Formula, System, Method, Remark, Hf 4f7/2 core-level shift with respect to the substrate line [eV]
clean monoclinic HfO2(-111) slab, "surface Hf atom (bonded to 6 O, and to Cl of the adsorbate; 1.3 Å below the adsorbate-free surface's top heavy atom) beside reacted HCl (split into Cl (on Hf) and H (on O)), at a coverage of 0.76/nm²", HSE06 ΔSCF on r2SCAN+rVV10 geometries, "its lab check passed, but had no case like this; other products may be lower; less sure for a transition metal in a compound", 0.12